{"compound": "silicon dangling bond back-bonded to three N atoms with an F atom added, near the interface of Si3N4 on GaN(1-100)", "system": "a-Si3N4 side of interface 2, d = 5.0 Å", "method": "HISS", "remark": "one site in one model; shallow levels aren't counted; a lower structure may be missing", "sole stable charge state within the GaN band gap [e]": 0.00}